HSE06 hybrid DFT gives the Ge_In–N_O complex in bixbyite In2O3 (charge +1, spin 1/2, on the In site with 6 O at a mean 2.18 Å, about C1 symmetry, nucleus: In with 6 O at 2.12 to 2.29 Å, 4.06 Å from the atom with the most spin) (remark: this charge is never the stable one; the sign means little, as η is near 1) a quadrupolar coupling constant C_Q of ¹¹⁵In of -139 MHz and a η of 0.95.